Calculated properties

Calculations on a (001)-oriented surface of Ni4Au2Si7 (C2/m, no. 12) (7.5 Å film) with HSE06 (remark: doubtful: it includes the strain energy of another functional's geometry) yield a surface energy per unit area of 2.0 J/m².

With HSE06, we obtain for the (100) surface of Pd4AgSn (C2/m) (4.2 Å film) (remark: doubtful: it includes the strain energy of another functional's geometry) a surface energy per unit area of 1.4 J/m².

Calculations on a (110)-oriented surface of MgInBi (F-43m, no. 216) (5.0 Å film) with PET-OMAD-S (machine-learned potential) yield a surface energy per unit area of 0.5 J/m².

With MACE-MPA-0 (machine-learned potential), we obtain for a (10-10)-oriented surface of Ba2Sr7 (P-3m1, no. 164) (11.6 Å film) a surface energy per unit area of 0.3 J/m².

With r2SCAN+SOC, we obtain for a (100)-oriented surface of Y2Sb (P4/nmm, no. 129) (11.0 Å film) (remark: doubtful: it includes the strain energy of another functional's geometry) a surface energy per unit area of 1.0 J/m².

Calculations on a (001)-oriented surface of NiNbO4 (C2/m, no. 12) (6.1 Å film) with r2SCAN yield a surface energy per unit area of 0.7 J/m².

Calculations on a (100)-oriented surface of Pt2PdNi6 (P4_2/mnm, no. 136) (7.7 Å film) with PET-OMat-S (machine-learned potential) yield a surface energy per unit area of 2.3 J/m².

Calculations on a (101)-oriented surface of Rb2TeO2F4 (I4/m, no. 87) (5.1 Å film) with r2SCAN+D4 yield a surface energy per unit area of 0.2 J/m².

With HSEsol, we obtain for a (110)-oriented surface of Ba3CuIn (C2/m, no. 12) (8.4 Å film) (remark: doubtful: it includes the strain energy of another functional's geometry) a surface energy per unit area of 0.4 J/m².

With PBEsol, we obtain for a (11-20)-oriented surface of CaPtP (P6_3/mmc, no. 194) (6.0 Å film) a surface energy per unit area of 1.4 J/m².

Calculations on the (010) surface of Ag2Zn2TeO6 (C2/m) (9.2 Å film) with r2SCAN yield a surface energy per unit area of 0.7 J/m².

Calculations on a (100)-oriented surface of Ca2Ir2Ga (Immm, no. 71) (6.0 Å film) with TM (remark: doubtful: it includes the strain energy of another functional's geometry) yield a surface energy per unit area of 1.5 J/m².

With HSE06, we obtain for a (010)-oriented surface of Ta3MoAs3P (Cm, no. 8) (8.4 Å film) (remark: doubtful: it includes the strain energy of another functional's geometry) a surface energy per unit area of 2.6 J/m².

With r2SCAN, we obtain for a (110)-oriented surface of Co5Si (P4/mmm, no. 123) (9.1 Å film) a surface energy per unit area of 2.1 J/m².

Calculations on the (11-20) surface of K3Na3Bi2 (P3m1) (14.1 Å film) with PBEsol yield a surface energy per unit area of 0.3 J/m².

Calculations on a (001)-oriented surface of SrMgSn (Pnma, no. 62) (8.7 Å film) with TM (remark: doubtful: it includes the strain energy of another functional's geometry) yield a surface energy per unit area of 0.8 J/m².

Calculations on a (110)-oriented surface of Ra2LuMoO6 (Fm-3m, no. 225) (8.9 Å film) with r2SCAN yield a surface energy per unit area of 1.3 J/m².

Calculations on the (110) surface of CaBi (P4/mmm) (5.2 Å film) with LDA (remark: doubtful: it includes the strain energy of another functional's geometry) yield a surface energy per unit area of 0.7 J/m².

With HSE06, we obtain for a (11-20)-oriented surface of Zr3NbC2N2 (P-6m2, no. 187) (4.8 Å film) (remark: doubtful: it includes the strain energy of another functional's geometry) a surface energy per unit area of 3.0 J/m².

With PET-OMAD-S (machine-learned potential), we obtain for a (110)-oriented surface of Sc5Al3 (P4/mmm, no. 123) (4.4 Å film) a surface energy per unit area of 1.2 J/m².

Calculations on the (110) surface of Hf4RuZn3 (P4/mmm) (9.2 Å film) with r2SCAN yield a surface energy per unit area of 1.9 J/m².

With PBEsol, we obtain for a (110)-oriented surface of Ti2Pd2InBi (I-42d, no. 122) (4.4 Å film) a surface energy per unit area of 1.4 J/m².

Calculations on a (001)-oriented surface of Ti3B3N (Cmcm, no. 63) (7.5 Å film) with LDA (remark: doubtful: it includes the strain energy of another functional's geometry) yield a surface energy per unit area of 3.8 J/m².

With HISS, we obtain for a (101)-oriented surface of Hf4Ru5Sn (P4/mmm, no. 123) (9.5 Å film) (remark: doubtful: it includes the strain energy of another functional's geometry) a surface energy per unit area of 3.1 J/m².